At the PBEsol on r2SCAN geometries level, Be in an interstitial position in tantalum metal (Ta) (#136) (remark: not checked against measurements) shows a Be defect formation energy (reference: elemental bulk Be) of 1.48 eV. At the PBEsol on r2SCAN geometries level, a Cd-on-Hf substitution in hafnium mononitride (HfN) (#225) (remark: not checked against measurements) shows a Cd impurity formation energy, referenced to bulk Cd and bulk Hf of 4.75 eV. At the HSE06 on r2SCAN geometries level, an additional palladium atom in the amorphous Si3N4 matrix (charge state +2, E_F at midgap, averaged over the lowest-energy site of each cell) (remark: not checked against measurements; a learned potential made the glass; the guest binds to a flaw of the glass in some cells; the glass settled further in some cells) shows a solution energy relative to an isolated Pd atom of -0.16 eV. According to r2SCAN+rVV10, one CO molecule in a-GeS2 (lowest-energy solute site in one amorphous cell, centred 3.3 Å from the nearest atom of the solute-free host, minimum solute–host separation r(C–S) = 3.17 Å) (remark: not checked against measurements; a learned potential made the glass) has an E(host + dissolved gas) − E(host) − E(free gas) of -0.27 eV and a vibrational zero-point contribution to the solution energy E_sol of 0.03 eV. At the PBEsol on r2SCAN geometries level, an additional nickel atom in the amorphous MgAl2O4 matrix (charge state +3, E_F at midgap, averaged over the lowest-energy site of each cell) (remark: not checked against measurements; a learned potential made the glass; charge or spin leaves the guest in some cells) shows a formation energy in the Ni-rich limit (bulk Ni reference) of 4.93 eV and a solution energy relative to an isolated Ni atom of -0.53 eV. According to optB86b-vdW on r2SCAN geometries, a Sn-on-Si substitution in tantalum disilicide (TaSi2) (#180) (remark: not checked against measurements) has a Sn impurity formation energy, referenced to bulk Sn and bulk Si of 1.68 eV. At the PBEsol on r2SCAN geometries level, an Ag-on-C substitution in molybdenum monocarbide (MoC) (#187) (remark: not checked against measurements) shows a defect formation energy of dissolved Ag, carbon chemical potential from diamond, Ag from its bulk of 8.78 eV. According to r2SCAN meta-GGA, S at a vacancy trap on the Au sublattice of purple gold (AuAl2) (#225) (S coordinated by 8 Al, vacancy formation energy included, S referenced to S2 gas and removed Au to elemental Au) (remark: not checked against measurements) has a heat of solution without zero-point correction of 0.75 eV and a zero-point-corrected energy of solution ΔE_sol of 0.75 eV.